HSE06 gives rhombohedral Tl4Zr2Si3O12 in R-3c, No. 167 a computed band gap of 3.25 eV.